r2SCAN molecular dynamics predicts that the recoil ejection of AlBr from the surface of Br-modified Al(111) (1.2 Br nm⁻² added to the bare surface) (2.963 eV of recoil energy imparted along the outward normal to the entire AlBr moiety, attached via 6 Al–Al bonds with its Al lying 2.37 Å beneath the topmost atom, 0.83 nm² simulation cell, 0 K, single run) has an AlBr restoring force (t = 23.37 fs) of 0.51 eV/Å, an AlBr restoring force (t = 46.72 fs) of 1.03 eV/Å, an AlBr restoring force (t = 70.09 fs) of 1.49 eV/Å, an AlBr restoring force (t = 101.26 fs) of 1.38 eV/Å, an AlBr restoring force (t = 144.11 fs) of 0.77 eV/Å and an AlBr restoring force (t = 202.55 fs) of 0.31 eV/Å.